Computed values

r²SCAN+rVV10 predicts that GdGaCl in R-3m has a shear modulus of 25 GPa and a Young's modulus of 62 GPa.
DFT-r2SCAN predicts that Ag2Se in P212121 has a shear modulus of 14 GPa and a Young's modulus of 39 GPa.